First-principles data

uncharged aqueous species [Fe(C3H2O4)(OH)(H2O)3], octahedral, sextet, ligand bound by 2 carboxyl O; ligand, in any protonation state: malonate by ωB97M-V/SMD//B3LYP-D4 with 12 explicit outer waters => total intrinsic atomic orbital (IAO) charge on the outer waters 0.16 e